Simulation summary

* Ni$_2$GaSb (space group Pmn2$_1$), (100) surface plane, 3.7 Å film: GGA-PBEsol nearest-neighbor distance averaged over all atoms 2.395 Å, film thickness measured between the outermost atomic centers 2.995 Å, minimum nearest-neighbour distance 2.360 Å
* MoP2 (space group Cmc21), (010) surface, 22.5 Å film: GGA-PBE nearest-neighbor distance averaged over all atoms 2.280 Å, film thickness measured between the outermost atomic centers 21.35 Å, minimum nearest-neighbour distance 2.160 Å